DFT results

Within SOGGA11, W2RuCu (Cmmm) (on the lattice of W2RuPt) (remark: doubtful) is found to have a mean Fermi velocity of 4.358 10⁵ m/s.

Sr2PtZn (P4/mmm) was studied in MS-B86bl (remark: doubtful), where its mean Fermi velocity equals 5.533 10⁵ m/s.

Within HSEsol, Hf3Si (Pm-3m) is found to have a mean Fermi velocity of 4.590 10⁵ m/s.

MnAgZnIn (P4mm) was studied in r2SCAN, where its mean Fermi velocity equals 5.672 10⁵ m/s, its spin polarisation near the Fermi level equals -39.02 % and its largest spin moment on one atom equals 3.773 μB.

LaY2Sn (P4/mmm) was studied in r2SCAN+D3(BJ)-ATM (remark: doubtful), where its mean Fermi velocity equals 3.010 10⁵ m/s.

Pt3Cd (Pm-3m) was studied in AM05 (remark: doubtful), where its mean Fermi velocity equals 4.050 10⁵ m/s.

Mg3Ca (Pm-3m) (on the lattice of Mg3Y) was studied in PBEsol (remark: doubtful), where its mean Fermi velocity equals 7.032 10⁵ m/s.

Within LDA, ordered Hf0.25Zr0.75 (Pmm2) (remark: doubtful) is found to have a mean Fermi velocity of 2.788 10⁵ m/s.

hcp Ir was studied in HSE06 (remark: doubtful), where its mean Fermi velocity equals 6.976 10⁵ m/s.

Within r2SCAN-L, Nb2CrMn (Fm-3m) (remark: doubtful) is found to have a mean Fermi velocity of 3.784 10⁵ m/s.

Au2PdIn (I-4m2) was studied in BLYP (remark: doubtful), where its mean Fermi velocity equals 8.835 10⁵ m/s.

CoMo (Pm-3m) was studied in LDA (remark: not the ground state; doubtful), where its mean Fermi velocity equals 2.669 10⁵ m/s.